Calculated properties

* BaSrFe$_4$Se$_6$ [Amm2], collinear AFM, moments changing sign from one (001) plane to the next: PBE density of states within about 0.4 eV of the Fermi level 0.581 states/eV per atom, largest spin moment on one atom 2.905 μB, energy relative to the ferromagnetic start -18.31 meV per Fe atom